When Mg5S3Se2 in R3m is calculated with DFT-PBE (remark: without LO-TO splitting), the highest-frequency Γ mode without LO–TO splitting is 389 cm⁻¹.

We ran DFT-r2SCAN on CSi7 in Cm and found that its mean atomic volume is 17.3 Å³/atom.